Simulation summary

According to r²SCAN, zinc incorporated on the copper sublattice in Sc₄ZrCu [#123] (site fraction 1/4) has a lattice parameter a of 3.219 Å, a lattice parameter c of 12.89 Å, a mean dopant–neighbour distance over the 8 closest atoms of 2.821 Å and a ΔV_atom/V_atom of 0.670 %.

At the r2SCAN+SOC level, aluminum incorporated on the gallium sublattice in ordered In₀.₆₂₅Ga₀.₃₇₅As [#146] (site fraction 1/6) (remark: doubtful: it includes the strain energy of another functional's geometry) shows an energy of substitution of -0.34 eV.

At the GAM level, Co₃PtNi₂Cu₂Al₈ [#107] shows a near-Fermi-level density of states (DOS, window half-width ≈ 0.4 eV) of 0.357 states/eV per atom, a spin polarization P close to the Fermi level of 5.49 % and a maximum atom-resolved spin moment of 0.888 Bohr magnetons.

According to PET-MAD-S 1.6 (machine-learned potential), LaPdAuGe2 [P4/nmm] has an elastic constant C44 of 46.00 GPa, a polycrystalline Poisson's ratio ν (Hill average) of 0.342, a longitudinal wave velocity of the polycrystalline aggregate of 3.888 km/s, a polycrystalline shear wave velocity of 1.903 km/s and a Debye temperature from elastic constants of 234.3 K.

At the HSE06+D3(BJ) level, a sheet of HfPtS4 [C2/m] (2 layers) shows a calculated E_gap of 2.03 eV.

At the PET-OMat-S (machine-learned potential) level, rhodium incorporated on the iridium sublattice in B2 IrAl (site fraction 1/16) shows an energy of substitution of -0.27 eV.

At the HSE06 level, the TaWGe(101̄0) surface [#189] (t_film = 6.1 Å) shows a calculated E_gap of 0.00 eV.

According to r²SCAN, the (100) surface of LuAg4 [I4/m] (9.9 Å film) has a calculated E_gap of 0.00 eV.

According to r²SCAN, Pb₄Sn₂Te₃Se₃ [#12] has an electron effective mass of 0.14 mₑ.

According to HSE06, the La₂CoSi(112̄0) surface [#160] (t_film = 4.0 Å) has a calculated E_gap of 0.00 eV.

According to r²SCAN, Se substituting for O (6-fold site) in BaLa2PdO5 [P4/mbm] (1 in 20) has a calculated largest eigenvalue gap in the neighborhood of the Fermi level of 2.377 eV and a calculated E_LUMO − E_HOMO of 2.377 eV.

According to HSE06, BaSrNi₂Zn₂Ge₄ [#21] has a near-Fermi-level density of states (DOS, window half-width ≈ 0.4 eV) of 0.352 states/eV per atom, a max. Γ phonon freq. (computed cell) of 229.0 1/cm and a ΔE_mix vs. I4̄m2 SrNiZnGe₂ and I4̄m2 BaNiZnGe₂ of 4.848 meV atom⁻¹.

At the PBEsol level, nickel incorporated on the palladium sublattice in BaPd₂Al₉ [#191] (site fraction 1/4) shows an energy of substitution of 0.06 eV.

At the HSE06 level, C substituting for N (next to 1 Hf and 5 Ti) in HfTi5N4 [P-1] (1 in 12) shows a near-Fermi-level density of states (DOS, window half-width ≈ 0.4 eV) of 0.358 states/eV per atom.

At the SevenNet-0 (machine-learned potential) level, sulfur incorporated on the oxygen sublattice in cubic perovskite strontium metasilicate (site fraction 1/24) shows an energy of substitution of 4.00 eV.

At the rev-vdW-DF2 level, tungsten incorporated on the molybdenum sublattice in TiMoS₂Te₂ [#187] (site fraction 1/4) shows a lattice parameter a of 3.437 Å, a lattice parameter c of 12.70 Å, a mean dopant–neighbour distance over the 6 closest atoms of 2.722 Å and a ΔV_atom/V_atom of 0.131 %.

According to HSE06, bismuth incorporated on the niobium sublattice (next to 2 C and 4 N) in Ta₂Nb₂CN₃ [#8] (25% Bi doping) has a near-Fermi-level density of states (DOS, window half-width ≈ 0.4 eV) of 0.255 states/eV per atom.

According to optPBE-vdW, Cu6InSi [Pmm2] has a near-Fermi-level density of states (DOS, window half-width ≈ 0.4 eV) of 0.284 states/eV per atom.

At the r²SCAN level, gallium incorporated on the germanium sublattice in Sr₂Au₄Al₃Ge [#115] (site fraction 1/4) shows an energy of substitution of -0.45 eV.

At the HSE06 level, the ordered InP₀.₆As₀.₄(112̄0) surface [#166] (t_film = 3.9 Å) (remark: doubtful: it includes the strain energy of another functional's geometry) shows a surface energy of 0.43 J/m2.

At the r²SCAN level, arsenic incorporated on the silicon sublattice (site 2 of 3) in La₂Pt₃NiSi₄ [#21] (site fraction 1/12) shows a near-Fermi-level density of states (DOS, window half-width ≈ 0.4 eV) of 0.504 states/eV per atom.

At the PBEsol level, silicon incorporated on the germanium sublattice in Mg₃PtAl₃Ge₂ [#189] (site fraction 1/6) (remark: doubtful) shows a near-Fermi-level density of states (DOS, window half-width ≈ 0.4 eV) of 0.235 states/eV per atom.

At the r²SCAN level, the BaCu₂Al(101̄0) surface [#166] (t_film = 12.3 Å) shows a work function Φ of 3.12 eV.

According to mBEEF, NaErCl₄ [#13] has a total magnetic moment per atom of 0.50 μB/atom.